DFT results

Ba4PtTi3O12 (No. 156) | r²SCAN | energy spacing of the two uppermost valence bands: 0.01 eV
C8H7BrClNO (No. 14) | r2SCAN+rVV10 | energy spacing of the two uppermost valence bands: 0.00 eV